Compound & Symmetry & System & Functional & Remark & Isotropic ²⁹Si hyperfine coupling a [MHz] & Axial ²⁹Si hyperfine coupling b (A∥ = a + 2b) [MHz] \\
\hline
silicon & - & Au_Si–S_Si pair, charge 0, spin 1/2, about Cs symmetry, nucleus: Si with 4 Si at 2.36 to 2.37 Å, 3.8 Å from the atom with the most spin, mean of 2 alike & DD-PBE0 on HSE06 geometries & the isotropic part lacks core polarization & -24.4 & -3.80 \\
4H-silicon carbide & - & Ge_Si–O_C pair, 4H polytype, charge +1, spin 1/2, on the hexagonal site of C and the quasi-cubic site of Si, about Cs symmetry, nucleus: Si with 4 C at 1.87 to 1.89 Å, 2.96 Å from the atom with the most spin, mean of 2 alike & r²SCAN on HSE06 geometries & the isotropic part lacks core polarization & -34.5 & -1.99 \\
β-Si3N4 & P63/m & Se on N's site, charge -2, spin 1/2, on the N site with 3 Si at a mean 1.74 Å, about C1 symmetry, nucleus: Si with 4 N at 1.71 to 1.74 Å, 3.02 Å from the atom with the most spin & r²SCAN on HSE06 geometries & this charge is never the stable one; the isotropic part lacks core polarization & -63.3 & -3.23 \\